Simulation summary

With band-to-band tunnelling in the simulated diode, from HSE06-matched PBE bands, we obtain for 2.5 µm of AlGa3P4, doped to 8e15 cm⁻³ (remark: an upper limit) a log10 of the tunneling current density at breakdown of -20 A/cm².
Calculations on a 20-micron film of diamond-structure carbon containing 6 × 10¹⁵ dopants per cm³ with VASP (PBE) (remark: an upper limit) yield a log10 of the tunneling current density at breakdown of -20 A/cm².
With band-to-band tunnelling in the simulated diode, from HSE06-matched PBE bands, we obtain for 1.4 µm of Al3GaAs3P, doped to 1e15 cm⁻³ (remark: an upper limit) a log10 of the tunneling current density at breakdown of -20 A/cm².
Calculations on 9 µm of 2H-BP, doped to 2e15 cm⁻³ with Band-to-band tunnelling model with HSE06 gap and PBE momentum matrix elements (remark: an upper limit) yield a log10 of the tunneling current density at breakdown of -20 A/cm².